Computed values

At the DFT-r2SCAN level, CN2O2Yb2 [P-3m1] shows a mean net atomic charge of Yb from Bader analysis of 2.15 e, a mean net atomic charge of C from Bader analysis of 1.76 e, a mean net atomic charge of O from Bader analysis of -1.37 e and a mean net atomic charge of N from Bader analysis of -1.65 e.

At the DFT-r2SCAN level, Cr3N2 [R-3c] shows a mean net atomic charge of Cr from Bader analysis of 1.07 e and a mean net atomic charge of N from Bader analysis of -1.61 e.

According to DFT-r2SCAN, intermetallic Y2CuGa12 [P4/nbm] has a mean net atomic charge of Y from Bader analysis of 1.63 e, a mean net atomic charge of Cu from Bader analysis of -0.40 e and a mean net atomic charge of Ga from Bader analysis of -0.24 e.

At the DFT-r2SCAN level, LaY2In [Immm] shows a mean net atomic charge of La from Bader analysis of 0.76 e and a mean net atomic charge of In from Bader analysis of -1.90 e.

At the DFT-r2SCAN level, Sc2Pd8As (scandium palladium arsenide) [P4/mmm] shows a mean net atomic charge of Sc from Bader analysis of 1.67 e, a mean net atomic charge of Pd from Bader analysis of -0.44 e and a mean net atomic charge of As from Bader analysis of 0.17 e.

According to DFT-r2SCAN, intermetallic LaRuIn5 [P4/mmm] has a mean net atomic charge of La from Bader analysis of 1.25 e, a mean net atomic charge of Ru from Bader analysis of -0.90 e and a mean net atomic charge of In from Bader analysis of -0.07 e.

At the r²SCAN+rVV10 level, Tl3Y2BiSe6 (thallium yttrium bismuth selenide) [C2/m] shows a mean net atomic charge of Tl from Bader analysis of 0.57 e, a mean net atomic charge of Y from Bader analysis of 1.95 e, a mean net atomic charge of Bi from Bader analysis of 1.17 e and a mean net atomic charge of Se from Bader analysis of -1.13 e.

According to DFT-r2SCAN, Ge4P4Rh [P1] has a mean net atomic charge of Rh from Bader analysis of -0.20 e, a mean net atomic charge of Ge from Bader analysis of 0.59 e and a mean net atomic charge of P from Bader analysis of -0.54 e.

At the r²SCAN+U+rVV10 level, KPbMnCl5 (potassium lead manganese chloride) [C2/c] shows a mean net atomic charge of K from Bader analysis of 0.88 e, a mean net atomic charge of Pb from Bader analysis of 1.35 e, a mean net atomic charge of Mn from Bader analysis of 1.42 e and a mean net atomic charge of Cl from Bader analysis of -0.73 e.

At the DFT-r2SCAN level, Hf2CuSb3 (hafnium copper antimonide) [P-4m2] shows a mean net atomic charge of Hf from Bader analysis of 1.50 e, a mean net atomic charge of Cu from Bader analysis of -0.29 e and a mean net atomic charge of Sb from Bader analysis of -0.90 e.

According to DFT-r2SCAN, HfZr3In2C2 (hafnium zirconium indium carbide) [P3m1] has a mean net atomic charge of Hf from Bader analysis of 1.64 e, a mean net atomic charge of Zr from Bader analysis of 1.59 e, a mean net atomic charge of In from Bader analysis of -0.95 e and a mean net atomic charge of C from Bader analysis of -2.26 e.

At the r²SCAN+U level, Rb2CrF6 [Fm-3m] shows a mean net atomic charge of Rb from Bader analysis of 0.93 e, a mean net atomic charge of Cr from Bader analysis of 2.31 e and a mean net atomic charge of F from Bader analysis of -0.69 e.

According to DFT-r2SCAN, Nb3BAs [Cmcm] has a mean net atomic charge of Nb from Bader analysis of 1.01 e, a mean net atomic charge of B from Bader analysis of -1.63 e and a mean net atomic charge of As from Bader analysis of -1.41 e.

According to DFT-r2SCAN, intermetallic PdAu2 [C2/m] has a mean net atomic charge of Pd from Bader analysis of 0.08 e and a mean net atomic charge of Au from Bader analysis of -0.04 e.

According to DFT-r2SCAN, Y4ZnSb [F-43m] has a mean net atomic charge of Y from Bader analysis of 1.16 e, a mean net atomic charge of Zn from Bader analysis of -2.20 e and a mean net atomic charge of Sb from Bader analysis of -2.06 e.

At the r²SCAN+rVV10 level, C6H12PN3S [R3m] shows a mean net atomic charge of C from Bader analysis of 0.18 e, a mean net atomic charge of H from Bader analysis of 0.06 e, a mean net atomic charge of P from Bader analysis of 2.47 e, a mean net atomic charge of N from Bader analysis of -1.06 e and a mean net atomic charge of S from Bader analysis of -1.08 e.

According to DFT-r2SCAN, Sc2Cu2P3 (scandium copper phosphide) [C2/m] has a mean net atomic charge of Sc from Bader analysis of 1.65 e, a mean net atomic charge of Cu from Bader analysis of 0.19 e and a mean net atomic charge of P from Bader analysis of -1.23 e.

At the DFT-r2SCAN level, intermetallic FeCoGaAl [I-4m2] shows a mean net atomic charge of Fe from Bader analysis of -0.71 e, a mean net atomic charge of Co from Bader analysis of -1.08 e, a mean net atomic charge of Ga from Bader analysis of -0.03 e and a mean net atomic charge of Al from Bader analysis of 1.81 e.

At the DFT-r2SCAN level, intermetallic AgAl [P-6m2] shows a mean net atomic charge of Ag from Bader analysis of -0.67 e and a mean net atomic charge of Al from Bader analysis of 0.67 e.

According to DFT-r2SCAN, RbCeCu2P2 (rubidium cerium copper phosphide) [P-3m1] has a mean net atomic charge of Rb from Bader analysis of 0.75 e, a mean net atomic charge of Ce from Bader analysis of 1.62 e, a mean net atomic charge of Cu from Bader analysis of 0.02 e and a mean net atomic charge of P from Bader analysis of -1.20 e.

According to DFT-r2SCAN, BaSr7Ca4 [Cm] has a mean net atomic charge of Ba from Bader analysis of 0.15 e, a mean net atomic charge of Sr from Bader analysis of 0.39 e and a mean net atomic charge of Ca from Bader analysis of -0.72 e.

At the DFT-r2SCAN level, intermetallic LaCo2In9 [P6/mmm] shows a mean net atomic charge of La from Bader analysis of 1.39 e, a mean net atomic charge of Co from Bader analysis of -0.51 e and a mean net atomic charge of In from Bader analysis of -0.04 e.

At the DFT-r2SCAN level, Sc2Ni3Si2 (scandium nickel silicide) [Pbam] shows a mean net atomic charge of Sc from Bader analysis of 1.57 e, a mean net atomic charge of Ni from Bader analysis of -0.81 e and a mean net atomic charge of Si from Bader analysis of -0.35 e.

At the r²SCAN+rVV10 level, At4NaSc [P2/m] shows a mean net atomic charge of Na from Bader analysis of 0.85 e, a mean net atomic charge of Sc from Bader analysis of 1.74 e and a mean net atomic charge of At from Bader analysis of -0.65 e.

According to DFT-r2SCAN, intermetallic Ni2AuSn4 [R-3m] has a mean net atomic charge of Ni from Bader analysis of -0.45 e, a mean net atomic charge of Au from Bader analysis of -0.78 e and a mean net atomic charge of Sn from Bader analysis of 0.42 e.

According to DFT-r2SCAN, Ca2MgRuO6 [C2/m] has a mean net atomic charge of Ca from Bader analysis of 1.62 e, a mean net atomic charge of Mg from Bader analysis of 1.76 e, a mean net atomic charge of Ru from Bader analysis of 2.26 e and a mean net atomic charge of O from Bader analysis of -1.21 e.

According to DFT-r2SCAN, LiCe3Pa3S8 (lithium cerium protactinium sulfide) [R-3m] has a mean net atomic charge of Li from Bader analysis of 0.91 e, a mean net atomic charge of Ce from Bader analysis of 1.60 e, a mean net atomic charge of Pa from Bader analysis of 1.92 e and a mean net atomic charge of S from Bader analysis of -1.43 e.

At the r²SCAN+rVV10 level, YSe2 [Immm] shows a mean net atomic charge of Y from Bader analysis of 1.94 e and a mean net atomic charge of Se from Bader analysis of -0.97 e.

At the DFT-r2SCAN level, BaAgCuS2 [Cmme] shows a mean net atomic charge of Ag from Bader analysis of 0.33 e, a mean net atomic charge of Ba from Bader analysis of 1.47 e, a mean net atomic charge of Cu from Bader analysis of 0.36 e and a mean net atomic charge of S from Bader analysis of -1.08 e.

According to DFT-r2SCAN, LuPtP (lutetium platinum phosphide) [P-6m2] has a mean net atomic charge of Lu from Bader analysis of 1.85 e, a mean net atomic charge of Pt from Bader analysis of -1.18 e and a mean net atomic charge of P from Bader analysis of -0.67 e.

At the r²SCAN+rVV10 level, Na3Sr3GaAs4 (sodium strontium gallium arsenide) [P6_3mc] shows a mean net atomic charge of Na from Bader analysis of 0.81 e, a mean net atomic charge of Sr from Bader analysis of 1.39 e, a mean net atomic charge of Ga from Bader analysis of 0.50 e and a mean net atomic charge of As from Bader analysis of -1.77 e.

According to DFT-r2SCAN, intermetallic Y3Co2In3 [C2/m] has a mean net atomic charge of Y from Bader analysis of 1.51 e, a mean net atomic charge of Co from Bader analysis of -0.86 e and a mean net atomic charge of In from Bader analysis of -0.94 e.